Within Hartree-Fock, Mg1 O6 Ti2 Zn1 (R3) is found to have an energy of mixing from ZnTiO3 and MgTiO3 in the R-3 structure of -0.403 meV/atom.